Simulation summary

r2SCAN meta-GGA run on SiGe:Sb (F-43m, N_Sb = 2.2×10²⁰ cm⁻³, 0.926% of Ge sites), ordered alloy, periodically repeated neutral dopants, lattice constants fixed at the undoped r2SCAN values, no SOC (remark: the same calculation in HSE06 missed its lab check) finished: calculated carrier-induced bandgap shift at matched electron density (undoped host, uniform neutralising background) = -0.002 eV, conductivity effective mass of the undoped host with an equal electron concentration in jellium = 0.315 m0, unscreened plasma frequency of the undoped host with the same number of electrons in a jellium background = 0.974 eV
TASK on r2SCAN geometries run on P-4m2 Si3Ge doped with 1.5×10²¹ cm⁻³ Al (12.5% of the Ge sites), ordered alloy, periodically repeated neutral dopants, lattice constants fixed at the undoped r2SCAN values, no SOC (remark: the same calculation in HSE06 missed its lab check) finished: calculated Δ(EC − EV) of the pristine host with the same density p of jellium-compensated holes = 0.034 eV, optical mass of the pristine host at the same hole density with compensating jellium = 0.345 m0, unscreened plasma frequency ħω_p (undoped host, same hole density, compensating jellium) = 2.45 eV
LAK on r2SCAN geometries run on aluminum-doped silicon (Fd-3m) with a substitutional dopant concentration of 2.3×10²⁰ cm⁻³ (0.463 at.%), neutral dopants arranged periodically, fixed undoped r2SCAN cell, without spin-orbit interaction (remark: the same calculation in HSE06 missed its lab check) finished: calculated Δ(EC − EV) of the pristine host with the same density p of jellium-compensated holes = 0.005 eV, optical mass of the pristine host at the same hole density with compensating jellium = 0.349 m0, unscreened plasma frequency ħω_p (undoped host, same hole density, compensating jellium) = 0.952 eV
TASK on r2SCAN geometries run on 3C-SiC crystal (F-43m) with 1.8×10²¹ phosphorus atoms per cubic centimeter incorporated on 3.7% of its silicon sites, neutral dopants arranged periodically, fixed undoped r2SCAN cell, without spin-orbit interaction (remark: the same calculation in HSE06 missed its lab check) finished: calculated carrier-induced bandgap shift at matched electron density (undoped host, uniform neutralising background) = -0.053 eV, conductivity effective mass of the undoped host with an equal electron concentration in jellium = 0.354 m0, unscreened plasma frequency of the undoped host with the same number of electrons in a jellium background = 2.64 eV